MoFeNi$_{14}$ (space group P4/mmm), V$_{\mathrm{Ni}}$ (q = 0) defect (site 1 of 5), relative to the pure elements, supercell of 32 atoms
functional: MACE-MPA-0 (machine-learned potential)
ΔE$_{f}$: 1.3 eV

HfPdAgIn (space group F-43m), Cd$_{\mathrm{In}}$ defect, 1-in-8 replacement
functional: DFT-HSE06
average DOS within approximately ±0.4 eV of the Fermi level: 0.342 states/eV per atom

W9Mo2Si16 (space group P1), close pair
functional: WC
remark: doubtful: it includes the strain energy of another functional's geometry
pair interaction energy (negative = attractive): -1.571 eV

BaPbO2 (space group Pmc21)
functional: HSE06+D3
calculated bandgap energy: 2.4 eV

HfTa$_{3}$C$_{4}$ (space group Cmmm)
functional: DFT-PBEsol
average DOS within approximately ±0.4 eV of the Fermi level: 0.290 states/eV per atom

InAl$_{3}$PAs$_{3}$ (space group R3m), Ti$_{\mathrm{In}}$ defect, 1-in-4 replacement
functional: DFT-HSE06
calculated width of the largest electronic gap close to E$_{F}$: 0.937 eV
calculated electronic gap between occupied and empty levels: 0.000 eV
total magnetic moment per cell: 1 μ_B
max. atomic spin moment m$_{s}$: 0.814 μ_B

WTiSn$_{2}$S$_{8}$ (space group C2/m), V$_{\mathrm{S}}$ (q = 0) defect (next to 2 Sn and 1 Ti), 24-atom supercell
functional: DFT-PBEsol
average DOS within approximately ±0.4 eV of the Fermi level: 0.332 states/eV per atom

(001)-oriented oP10-chromium tetraboride surface, thickness t = 8.5 Å
functional: r2SCAN+rVV10
average DOS within approximately ±0.2 eV of the Fermi level: 0.208 states/eV per atom
spin polarisation near the Fermi level: -24.89 %
max. atomic spin moment m$_{s}$: 1.087 μ_B

(100)-oriented TaRhSi surface (space group Pnma), thickness t = 9.5 Å
functional: r2SCAN+D3(BJ)
work function φ: 4.8 eV

TaMo3Se6Te2 (space group P-6m2), In substituting for Mo (site 2 of 2), 16.7% In
functional: rev-vdW-DF2
average DOS within approximately ±0.4 eV of the Fermi level: 0.346 states/eV per atom

WMn$_{2}$ (space group P6$_{3}$/mmc), Co$_{\mathrm{Mn}}$ defect (site 1 of 2), Co doping level: 4.17%
functional: DFT-r2SCAN
average DOS within approximately ±0.4 eV of the Fermi level: 1.147 states/eV per atom

Ni$_{3}$CuAl$_{4}$ (space group Im-3m), V$_{\mathrm{Cu}}$ (q = 0) defect, relative to the pure elements, supercell of 32 atoms
functional: DFT-PBEsol
ΔE$_{f}$: 0.4 eV

Hf$_{2}$TaSi$_{2}$, thin (100)-oriented layer, ~14 Å thick, indexed on the ordered crystal's axes
functional: DFT (LDA)
work function φ: 4.2 eV

FeAl$_{5}$ (space group P2$_{1}$/m)
functional: SG4
average DOS within approximately ±0.4 eV of the Fermi level: 0.374 states/eV per atom

Li2CaAg2As2 (space group R-3m)
functional: PET-OMAD-S (machine-learned potential)
second-order elastic constant C$_{44}$: 19.07 GPa
ν$_{H}$: 0.284
polycrystalline P-wave velocity: 4.065 km s⁻¹
transverse elastic wave velocity in the polycrystal: 2.232 km s⁻¹
Debye temperature from elastic constants: 281.7 K

B2 YIn (space group Pm-3m), Ta substituting for Y, 1 in 16
functional: DFT-PBEsol
substitution energy: 2.8 eV

SnSi$_{2}$Ge$_{3}$ (space group P2$_{1}$), Al$_{\mathrm{Sn}}$ defect, 1-in-4 replacement
functional: DFT-HSE06
calculated width of the largest electronic gap close to E$_{F}$: 0.885 eV
calculated electronic gap between occupied and empty levels: 0.000 eV

(11-20)-oriented Si$_{4}$CGe$_{3}$ surface (space group P3m1), thickness t = 7.4 Å
functional: DFT-HSE06
calculated lowest direct bandgap: 1.101 eV

(100)-oriented SnGeO$_{4}$ surface (space group I4$_{1}$md), thickness t = 9.8 Å
functional: DFT-HSE06
CBM depth below vacuum: 5.8 eV

Zr$_{5}$TaRu$_{8}$Ga$_{2}$ (space group P2/m)
functional: PET-MAD-S 1.6 (machine-learned potential)
formation energy from the elements: -0.7 eV/atom

(11-20)-oriented La$_{2}$BiTe surface (space group R-3m), thickness t = 9.2 Å
functional: DFT-PBEsol
average DOS within approximately ±0.2 eV of the Fermi level: 0.576 states/eV per atom

W3SnS4Se4 (space group Pm)
functional: GFN1-xTB (tight binding)
remark: doubtful: it relaxed to a cell whose proportions differ from the given one's by over 8%
average DOS within approximately ±0.4 eV of the Fermi level: 0.246 states/eV per atom

WMo (space group P4/nmm), neutral H interstitial, 32-atom cell, W-rich
functional: N12
remark: doubtful: it includes the strain energy of another functional's geometry
ΔE$_{f}$: 0.6 eV

nickel orthosilicate (space group Fd-3m), Ti$_{\mathrm{Si}}$ defect, 1-in-4 replacement
functional: PBEsol+DMFT
largest lasting magnetic moment of any d shell in the paramagnetic regime: 1.876 μ_B
highest instantaneous on-site magnetic moment of the d electrons: 1.909 μ_B